DFT results

Crystal, Symmetry, Case, Method, Shortest H-Mo distance [Å]
Mo, "Im-3m, #229", "interstitial H paired with Ta substituting for Mo, cell with 108 lattice sites, defect–defect distance 1.90 Å, 2 bridging host atoms, H 3-fold coordinated to Mo", r²SCAN, 1.82